1. Au₃Co₄NaO₈ [No. 44]: DFT (PBEsol) cell volume per atom 11 Å^3/atom
2. Ag₂Mg₆Pt [No. 164], (10-11) slab, 14.7 Å thin film: WC workfunction 2.9 eV
3. N₇Nb₄Ta₃ [No. 139]: rev-vdW-DF2 DOS within ~0.4 eV of E_F 0.442 states/eV per atom
4. ordered SnS₁.₂₅Se₀.₂₅Te₀.₅ [No. 6]: r2SCAN+D3(BJ) DOS within ~0.4 eV of E_F 0.190 states/eV per atom
5. SSeZr [No. 31], free-standing 2D crystal, 5 ML: r2SCAN+D3(BJ) (remark: doubtful) conduction band minimum below the vacuum level 5.2 eV
6. Ge₂Ni₂Yb [No. 139], neutral B interstitial defect (Bᵢ), cell size N_atoms = 25: DFT (PBEsol) (remark: doubtful: the average over energy may be far from the value at the Fermi level itself, and can even change the other way) DOS within ~0.4 eV of E_F 2.424 states/eV per atom
7. Ba3ScO [Pm-3m]: MACE-MPA-0 (machine-learned potential) Hill shear modulus 13.05 GPa, polycrystalline Young's modulus (Hill) 33.00 GPa, elastic constant C11 35.68 GPa, elastic constant C12 17.22 GPa, elastic constant C44 16.45 GPa, ν_VRH 0.265
8. ordered AlAs₀.₂Sb₀.₈ [No. 44]: PBEsol+D3(BJ) hole effective mass m_h* harmonically averaged over directions 0.302 m0